DFT results

[r2SCAN+rVV10] ordered Hf0.5Ti0.5Te2 (P2/c): N(E) within ~0.4 eV of E_F = 0.385 states/eV per atom
[r2SCAN+D3(BJ)] PtSn2NbSe8 (P2/m), constrained to the NbSn2PtS8 lattice: N(E) within ~0.4 eV of E_F = 0.305 states/eV per atom
[r2SCAN meta-GGA] FeIr2 (Fmmm): N(E) within ~0.4 eV of E_F = 0.856 states/eV per atom, highest spin magnetic moment among all atomic sites = 3.010 μB
[r2SCAN meta-GGA] ZrCoGe (Pnma), -2% uniaxial strain along [010]: N(E) within ~0.4 eV of E_F = 0.659 states/eV per atom, E_strain = 3.636 meV/atom, uniaxial tensile stress (negative in compression) = -3.885 GPa
[HSE06 hybrid DFT] La4Ge2SSe (Cmmm): N(E) within ~0.4 eV of E_F = 0.221 states/eV per atom
[rMS-RPBEl] HfCoSi (Pnma), -1% biaxial strain in the (010) plane: N(E) within ~0.4 eV of E_F = 0.656 states/eV per atom
[PBEsol+SOC] Ir3Fe (Pm-3m), +1.5% uniaxial deformation along [110]: N(E) within ~0.4 eV of E_F = 1.087 states/eV per atom, highest spin magnetic moment among all atomic sites = 2.307 μB, largest absolute orbital contribution to an atom's magnetic moment = 0.081 μB
[HSE06 hybrid DFT] Sc5HfN6 (C2/m), -1.5% uniaxial strain along [100]: N(E) within ~0.4 eV of E_F = 0.102 states/eV per atom